{"compound": "amorphous In-Ga-Zn oxide (In:Ga:Zn = 1:1:4)", "system": "Zn atom (with a share of the trapped electrons; neighbours O at 1.89, 2.02 and 2.06 Å; nearest metal Ga at 2.35 Å; 2.35 Å from the defect) at interstitial H (charge -1; as a hydroxyl; nearest metals Zn at 2.3 Å, In at 2.6 Å, Ga at 2.7 Å, In at 2.8 Å and Ga at 2.8 Å)", "method": "r2SCAN", "remark": "not checked against measurements; a learned potential made the glass; it may ionize in a larger cell; metals trap two of the electrons, and in HSE06 such forms are almost never as stable as charge +1; without the cell's charged background, about 0.2 eV higher per unit of positive charge; with the core hole its sign may differ", "initial-state Zn 1s binding-energy shift (relative to its element's mean in the defect-free film) [eV]": 0.62, "initial-state Zn 1s binding-energy shift (relative to the same atom without the defect) [eV]": 0.78}
{"compound": "the aqueous cleavage of the Si-N bond of Si(NH2)3-NH2 (a cluster model of silicon nitride) by water (helped by NH4⁺)", "system": "3 further explicit waters, etchant at 1 mol/L, associative path", "method": "ωB97M-V/C-PCM//B3LYP-D4", "remark": "this method missed its lab check", "Gibbs energy of the reactant complex relative to the separated reactants (25 °C) [kJ/mol]": 12.0, "Gibbs energy of the first transition state relative to the separated reactants (Si-O forms and H transfer, 25 °C) [kJ/mol]": 50.5, "Gibbs energy of the intermediate relative to the separated reactants (adduct, 25 °C) [kJ/mol]": -1.9, "Gibbs energy of the second transition state relative to the separated reactants (Si-N breaks, 25 °C) [kJ/mol]": -0.7, "Gibbs energy of the product complex relative to the separated reactants (25 °C) [kJ/mol]": -80.5}
{"compound": "a-InGaZnO4 at a low density of 5.24 g/cm³", "system": "O atom (bonded to 3 In and 1 Zn; 2.71 Å from the defect) at an O vacancy holding one H (charge -1; as H on metal; the missing O was bonded to 2 In and 2 Zn; nearest metals In at 1.5 Å, In at 2.1 Å, Zn at 2.5 Å, Zn at 2.6 Å and Ga at 3.9 Å)", "method": "LAK on r²SCAN geometries", "remark": "such values missed their lab check; a learned potential made the glass; metals trap two of the electrons, and in HSE06 such forms are almost never as stable as charge +1", "quadrupole coupling C_Q of ¹⁷O [MHz]": -2.35}
{"compound": "elementary step Pt(CH3)* → Pt(CH2)* + H* on the Si-terminated (011) surface of PtSi (axes b < a < c)", "method": "harmonic transition-state theory on r²SCAN+rVV10//rev-vdW-DF2", "remark": "the same calculation in rev-vdW-DF2 missed its lab check on barriers; the barrier may be too low, as DFT didn't follow the whole path", "log10 of the forward rate constant in s⁻¹ (200 °C)": 4.7, "log10 of the forward rate constant in s⁻¹ (300 °C)": 6.0, "log10 of the forward rate constant in s⁻¹ (400 °C)": 6.9, "log10 of the backward rate constant in s⁻¹ (300 °C, per site at unit coverages)": 5.9}